DFT results

At the r2SCAN+rVV10 level, tetradymite (Bi14Te13S8) shows an in-plane (ab) hole effective mass of 0.36 mₑ and a hole effective mass along c of 0.41 mₑ. According to r2SCAN+rVV10, Ru4H3BC12O12 [Cm] has an effective mass of holes at 6° to the bc-plane normal of 32 mₑ and a hole effective mass along the b axis of 39 mₑ. According to r2SCAN+rVV10, SnTe2 [Ibam] has a hole mass along the a-axis of 0.55 mₑ, a hole effective mass along the b axis of 0.82 mₑ and a hole effective mass along c of 1.0 mₑ. At the r2SCAN+rVV10 level, La2OSBr2 [Pmc2_1] shows a hole effective mass along the b axis of 2.5 mₑ, a hole mass along the a-axis of 4.2 mₑ and a hole effective mass along c of 4.9 mₑ. At the r2SCAN+rVV10 level, CeSnAsN [R-3m] shows an in-plane (ab) hole effective mass of 2.5 mₑ and a hole effective mass along c of 0.81 mₑ. According to r2SCAN+rVV10, AgAlBr2Cl2 [P1] has a hole effective mass at 17° from [111] of 2.2 mₑ, a hole effective mass at 20° from [1−1−1] of 7.0 mₑ and a hole effective mass at 16° from [01−1] of 13 mₑ. At the r2SCAN+rVV10 level, Sr3SeS2 [P-3m1] shows an in-plane (ab) hole effective mass of 0.86 mₑ and a hole effective mass along c of 1.3 mₑ. At the r2SCAN+rVV10 level, C8H6Cd2I4N4 [P2_1/c] shows a hole effective mass along the b axis of 2.0 mₑ, a hole effective mass at 6° from the c axis of 5.9 mₑ and an effective mass of holes at 6° to the bc-plane normal of 25 mₑ. At the r2SCAN+U level, Ca2CrRuO6 [C2/m] shows a hole effective mass along the b axis of 2.6 mₑ, a hole effective mass at 8° from the c axis of 3.4 mₑ and an effective mass of holes at 8° to the bc-plane normal of 6.0 mₑ. At the r2SCAN meta-GGA level, CaRuBO5 [C2/c] shows a hole effective mass at 13° from [101] of 1.3 mₑ, a hole effective mass at 8° from [10−1] of 1.6 mₑ and a hole effective mass along the b axis of 2.2 mₑ. At the r2SCAN+rVV10 level, RbK3Na2As2 [P3m1] shows an in-plane (ab) hole effective mass of 2.4 mₑ and a hole effective mass along c of 4.3 mₑ. At the r2SCAN meta-GGA level, CaAg6F8 [R-3] shows an in-plane (ab) hole effective mass of 15 mₑ and a hole effective mass along c of 36 mₑ.